m-ZrO₂ (space group P21/c) with substitutional Al at 3.12% of cation sites and F at 1.56% of anion sites (zero pressure, one Zr₃₁AlO₆₃F SQS) was studied in r²SCAN+rVV10, where its effective number of nearest neighbors of F equals 3.0 and its average bond length of F equals 2.248 Å.

A C atom (in C2H6HfN; bonded to 3 H and N; one of 2 alike) of the adsorbed product of the step O-H* + (O)2Hf(NMe2)2* → (O)3Hf(NMe2)* + HNMe2 (earlier: Hf(NMe2)4 binds at O-H and loses NMe2 as HNMe2, then the grafted group loses NMe2 as HNMe2 to another O-H) on hydroxylated (1̄11) face of monoclinic-phase HfO₂ bearing 2.3 terminal and 2.3 bridging OH groups per square nanometer (adsorbed at a surface density of 0.76 × 10¹⁴ per cm²) was studied in HSE06 ΔSCF on r²SCAN+rVV10 geometries (remark: its lab check passed, but had no case like this; the product may have lower forms), where its C 1s XPS peak position on a binding-energy scale zeroed at the adsorbate-free surface's vacuum level and calibrated with one measured line equals 290.50 eV.

Within ωB97M-V//r²SCAN+rVV10, the ligand transfer F* + Zn(CH3)2 → CH3* + ZnF(CH3), which hands CH3 to a top Si atom (originally bonded to 3 O and 1 F) on α-cristobalite SiO₂(101) at a surface fluorine density of 4.9 nm⁻² (1.63 nm² surface cell) (remark: r2SCAN+rVV10 missed its lab check on barriers) is found to have a ΔE‡ relative to the adsorbed state of 1.27 eV, a saddle-point energy relative to the separated reactants of 0.91 eV, an E_a,rev (from the adsorbed products) of 1.16 eV and an E_a,overall (largest rise from any state to a later one, incl. desorption) of 1.27 eV.

the gas-phase dissociative electron attachment e⁻ + Sb(vinyl)3 → Sb(vinyl)2 + C2H3⁻ was studied in CCSD(T)//ωB97X-D3(BJ) (remark: not checked against measurements), where its thermochemical reaction threshold ΔE(0 K) equals 2.07 eV.